DFT results

## LaPt₃Zn₂ (Cmmm)
DFT-PBEsol results
mean Pt–neighbor distance (6 nearest neighbors): 2.671 angstrom